Q: What does HSE06 give for ordered Zr0.5Hf0.5O2 in I41/a (remark: doubtful: a label or description may not fit the structure that was computed)?
A: The median energy of the optical transitions is 10.31 eV.